compound	case	method	remark	result
(10-10) face of α-quartz SiO2 carrying 7.6 vicinal silanol groups per nm²	etch step (*O)Si(OH)3 + H2O(g) → *OH + Si(OH)4(g) (H2O breaking the last Si-O back bond; once the site has reacted with 2 H2O), 1.31 nm² cell	HSE06-D3(BJ)//r2SCAN+rVV10 with a CCSD(T) cluster correction	r2SCAN+rVV10 missed its lab check on barriers	activation barrier (from the adsorbed state) 1.62 eV; transition-state energy (relative to the separated reactants) 0.88 eV; reverse barrier (from the adsorbed products) 1.04 eV; overall barrier (largest rise from any state to a later one, desorption included) 1.62 eV
β-Si3N4(0001) with 6.0 NH2 and 6.0 NH per nm²	etch step (*N)2(*NH)Si(CH3) + HCl(g) → (*N)2(*NH)SiCl + CH4(g) (HCl replacing CH3), 1.50 nm² cell	RPBE//r2SCAN+rVV10	r2SCAN+rVV10 missed its lab check on barriers; a higher saddle may lie on the way; a proton is already shared or passed in the adsorbed state; the saddle may be that of another motion	activation barrier (from the adsorbed state) 1.82 eV; overall barrier (largest rise from any state to a later one, desorption included) 1.82 eV
dimer-reconstructed Si(100)-(2×1) surface with each dimer atom capped by one Cl	etch step (*O)2(*SiCl)SiCl + Cl(g) → (*O)2SiCl2 + *SiCl• (Cl• breaking the Si-Si dimer bond; O inserted in two of its back bonds), 1.18 nm² cell	HSE06-D3(BJ)//r2SCAN+rVV10 with a CCSD(T) cluster correction	this method missed its lab check on barriers; a lower path may exist; its electronic state is in doubt; semilocal DFT tends to lower or remove radicals' barriers	activation barrier (from the adsorbed state) 0.77 eV; reverse barrier 2.51 eV
(110) surface of germanium with every outermost atom terminated by a single hydrogen atom	etch step (*Ge)(*GeH)2Ge• + BCl3(g) → (*Ge)(*GeH)2GeCl + BCl2(g) (the dangling bond taking Cl from BCl3), 1.36 nm² cell	rev-vdW-DF2//r2SCAN+rVV10	r2SCAN+rVV10 missed its lab check on barriers; semilocal DFT tends to lower or remove radicals' barriers	activation barrier (from the adsorbed state) 1.38 eV; transition-state energy (relative to the separated reactants) 1.06 eV; overall barrier (largest rise from any state to a later one, desorption included) 1.68 eV